Calculated properties

formula & symmetry & functional & result \\
\hline
Cs2K2CdP2 & R-3m & HSE06 hybrid DFT & shear modulus (Hill average) 6.40 GPa; Young's modulus (Hill average) 16.80 GPa; elastic constant C11 24.90 GPa; elastic constant C12 8.66 GPa; elastic constant C13 9.02 GPa; elastic constant C33 32.19 GPa \\
Mn$_2$LiNa$_3$Br$_4$Cl$_4$ & Pm, #6 & MACE-MPA-0 (machine-learned potential) & shear modulus (Hill average) 8.55 GPa; Young's modulus (Hill average) 22.09 GPa; highest zone-centre vibration of the computed cell 272.8 cm⁻¹; energy of mixing from Li2MnBr2Cl2 and Na2MnBr2Cl2 in the Pmm2 structure 2.687 meV/atom; Poisson's ratio (Hill average) 0.292; longitudinal speed of sound in a polycrystal 3.179 km/s \\
ordered Sb$_2$Se$_{0.5}$Te$_{2.5}$ & P2/m, #10 & PET-OMat-S+D3(BJ) (machine-learned potential) & shear modulus (Hill average) 15.45 GPa; Young's modulus (Hill average) 39.24 GPa; Poisson's ratio (Hill average) 0.270 \\
AgCuNa$_4$Cl$_6$ & Cmmm, #65 & MACE-MPA-0 (machine-learned potential) & shear modulus (Hill average) 11.56 GPa; Young's modulus (Hill average) 29.62 GPa; highest zone-centre vibration of the computed cell 219.1 cm⁻¹; Poisson's ratio (Hill average) 0.281; longitudinal speed of sound in a polycrystal 3.569 km/s; transverse speed of sound in a polycrystal 1.969 km/s \\
Sc$_8$C$_2$BiPb$_3$ & Amm2, #38 & PET-OMat-S (machine-learned potential) & shear modulus (Hill average) 40.91 GPa; Young's modulus (Hill average) 103.1 GPa; highest zone-centre vibration of the computed cell 553.2 cm⁻¹; energy of mixing from Sc4CPb2 and Sc4CBi2 in the I4/mmm structure -7.868 meV/atom; Poisson's ratio (Hill average) 0.261; longitudinal speed of sound in a polycrystal 4.391 km/s \\
Co$_4$Ir$_6$RuMo & P$\bar{1}$, #2 & SevenNet-0 (machine-learned potential) & shear modulus (Hill average) 54.45 GPa; Young's modulus (Hill average) 152.7 GPa; highest zone-centre vibration of the computed cell 216.0 cm⁻¹; Poisson's ratio (Hill average) 0.402; longitudinal speed of sound in a polycrystal 4.506 km/s; transverse speed of sound in a polycrystal 1.822 km/s \\
Sr2AgAuBi2 & P-4m2 & SevenNet-l3i5 (machine-learned potential) & shear modulus (Hill average) 4.19 GPa; Young's modulus (Hill average) 12.18 GPa; energy of mixing from SrAuBi and SrAgBi in the F-43m structure -11.40 meV/atom; Poisson's ratio (Hill average) 0.454; longitudinal speed of sound in a polycrystal 2.498 km/s; transverse speed of sound in a polycrystal 0.723 km/s \\
Cu$_2$LaMg$_6$ & P4/mmm, #123 & SevenNet-l3i5 (machine-learned potential) & shear modulus (Hill average) 14.08 GPa; Young's modulus (Hill average) 38.30 GPa; elastic constant C11 58.61 GPa; elastic constant C12 38.06 GPa; elastic constant C13 38.89 GPa; elastic constant C33 62.66 GPa \\
Ga$_3$AlPAs$_2$Sb & P1, #1 & GFN1-xTB (tight binding) & shear modulus (Hill average) 28.85 GPa; Young's modulus (Hill average) 74.89 GPa; highest zone-centre vibration of the computed cell 372.1 cm⁻¹; energy of mixing from Ga4PAs2Sb and Al4PAs2Sb in the I-4 structure -26.56 meV/atom; Poisson's ratio (Hill average) 0.298; Vickers hardness (empirical estimate) 4.356 GPa \\
ZrNb3CN3 & P3m1 & PET-OMat-S (machine-learned potential) & shear modulus (Hill average) 145.0 GPa; Young's modulus (Hill average) 371.6 GPa; elastic constant C11 499.2 GPa; elastic constant C12 179.4 GPa; elastic constant C13 165.6 GPa; elastic constant C33 533.3 GPa \\
NbTiHf$_2$N$_4$ & R3m, #160 & MACE-MPA-0 (machine-learned potential) & shear modulus (Hill average) 127.1 GPa; Young's modulus (Hill average) 331.1 GPa; elastic constant C11 446.5 GPa; elastic constant C12 185.1 GPa; elastic constant C13 215.1 GPa; elastic constant C33 385.8 GPa \\
Ga$_3$Al$_5$P$_4$As$_4$ & P1, #1 & PET-OMat-S (machine-learned potential) & shear modulus (Hill average) 22.66 GPa; Young's modulus (Hill average) 62.08 GPa; highest zone-centre vibration of the computed cell 333.8 cm⁻¹; energy of mixing from Al2PAs and Ga2PAs in the C2/m structure 12.20 meV/atom; Poisson's ratio (Hill average) 0.370; longitudinal speed of sound in a polycrystal 4.957 km/s \\